DFT results

compound  space group  case  method  result  experimental value
Cu2LaSb4Y  No. 99  -  MACE-MPA-0 (machine-learned potential)  volume per atom 24.2 Å³ per atom  -
Sc3Ga2N5  I4/mmm  -  GGA-PBEsol  ΔE_f -1.26 eV/atom  -
CoFeNiPt  No. 47  ε_biax = -1.6% in the (010) plane  revTPSS  near-Fermi-level density of states (DOS, window half-width ≈ 0.2 eV) 0.570 states/eV per atom; ⟨v_F⟩ 4.354 10⁵ m/s; spin polarization around the Fermi energy -34.67 %; maximum site-projected spin moment 2.891 μB  -
CdS  P63mc  +1% biaxial strain in the (10-10) plane, other dimensions held  HSE  computed band-gap energy 2.03 eV  unstrained CdS (hexagonal (greenockite)): band gap = 2.42 eV (direct)
AlAs3Ga2  No. 156  -  HSE06@PBE  computed band-gap energy 1.39 eV  -
1T-hafnium diselenide  -  ε_biax = -0.8% in the (0001) plane  PET-OMAD-S+D3(BJ) (machine-learned potential)  elastic strain energy 1.118 meV/atom; mean in-plane stress σ_∥ (positive = tensile) -1.009 GPa  -
TaMoS2Te2  P3m1  at 1 GPa  rev-vdW-DF2  near-Fermi-level density of states (DOS, window half-width ≈ 0.2 eV) 0.601 states/eV per atom  -
ZnO  R-3m  on the lattice of NiO  GGA-PBEsol  maximum phonon frequency at Γ (simulation cell) 583.5 cm⁻¹  -